Simulation summary

Task: estimate the r2SCAN+U shifted to the HSE06 gap result for ZnFeGaO4 [No. 74].
Answer: refractive index in the long-wavelength limit 2.02, optical dielectric constant 4.09, index of refraction at 589 nm 2.08, Δn (long-wavelength limit) 0.032, refractive-index anisotropy at 589 nm 0.040 and νd 23

Task: estimate the r2SCAN+U shifted to the HSE06 gap result for Ba2FeO4 [No. 14].
Answer: refractive index in the long-wavelength limit 2.05, optical dielectric constant 4.21, index of refraction at 589 nm 2.22, Δn (long-wavelength limit) 0.154, refractive-index anisotropy at 589 nm 0.259 and threshold energy for direct absorption of 1 per micrometer 2.48 eV

Task: estimate the r2SCAN shifted to the HSE06 gap result for PdF2 [Pa-3].
Answer: refractive index in the long-wavelength limit 1.97, optical dielectric constant 3.90, index of refraction at 589 nm 2.09, νd 10, threshold energy for direct absorption of 1 per micrometer 3.27 eV and calculated onset energy in excess of the band gap Eg 0.24 eV

Task: estimate the r2SCAN+rVV10 shifted to the HSE06 gap result for K2MnCr2Se6 [C2/m].
Answer: refractive index in the long-wavelength limit 3.14, optical dielectric constant 9.88, index of refraction at 589 nm 3.09, Δn (long-wavelength limit) 0.668, refractive-index anisotropy at 589 nm 0.484 and threshold energy for direct absorption of 1 per micrometer 0.83 eV